First-principles data

* CaFLiSe (No. 129): DFT (PBEsol) elastic constant C33 85.92 GPa, elastic constant C44 33.94 GPa, Poisson's ratio (Hill average) 0.246, longitudinal speed of sound in a polycrystal 5.258 km/s, transverse speed of sound in a polycrystal 3.051 km/s, elastic Debye temperature 394.7 K